crystal  system  theory  remark  log10 of the site-normalised net rate (s⁻¹) at 150 °C, parallel reactions not considered  log10 of the site-normalised net rate (s⁻¹) at 250 °C, parallel reactions not considered  log10 of the site-normalised net rate (s⁻¹) at 350 °C, parallel reactions not considered
OH-terminated amorphous HfO2 (6.7 OH nm⁻²)  reaction O-[C3H9Si]* + InCp → O-In* + [C3H9Si]C5H5 (InCp = (cyclopentadienyl)indium) at a full inhibitor layer of (dimethylamino)trimethylsilane (bound by SiMe3(NMe2) + H* → SiC3H9* + C2H7N; 2.5 per nm²), in-plane cell area 1.19 nm², pressure of the gas 10 Pa  transition-state theory on optB88-vdW//r2SCAN+rVV10  not checked against measurements; a higher saddle may lie on the way; from a constrained structure, not a true saddle; one patch of a glass that a learned potential made; with estimated vibrations  -23.3  -18.8  -15.7